TiSSe [R3m, No. 160] by LDA (remark: doubtful) -> mean density of states in a window of roughly ±0.2 eV centred on EF 0.294 states/eV per atom
niobium molybdenum telluride (NbMoTe4) [P-6m2, No. 187] by PBE -> mean density of states in a window of roughly ±0.2 eV centred on EF 0.536 states/eV per atom
SiPd [I-4m2, No. 119] by revPBE -> mean density of states in a window of roughly ±0.2 eV centred on EF 0.538 states/eV per atom
ordered Mg0.5Zn0.5S [P4/mmm, No. 123] by PBE (remark: doubtful) -> mean density of states in a window of roughly ±0.2 eV centred on EF 0.041 states/eV per atom